First-principles data

chalcopyrite copper gallium diselenide, V_Se[0] defect, Se-rich conditions | r2SCAN | E_f (unrelaxed) 3.92 eV | ΔM_tot 0.0 Bohr magnetons